DFT results

- AsSbSTe2, ultrathin sheet, +0.8% biaxial strain in its plane: DFT (LDA) energy relative to the unstrained cell 1.059 meV/atom, mean in-plane stress, positive in tension 0.812 N/m
- Ga7AlP8 [P3m1], -2% biaxial strain in the (0001) plane: PET-MAD-S 1.6+D3(BJ) (machine-learned potential) energy relative to the unstrained cell 10.32 meV/atom, mean in-plane stress, positive in tension -4.286 GPa
- ZrS2 (zirconium(IV) sulfide), ultrathin sheet, +1.5% biaxial strain in its plane: PET-OMat-S+D3(BJ) (machine-learned potential) energy relative to the unstrained cell 5.387 meV/atom, mean in-plane stress, positive in tension 1.535 N/m
- rhombohedral ordered GaP0.6As0.4 [R3m], -1.5% biaxial strain in the (0001) plane: vdW-DF2 energy relative to the unstrained cell 4.786 meV/atom, mean in-plane stress, positive in tension -2.125 GPa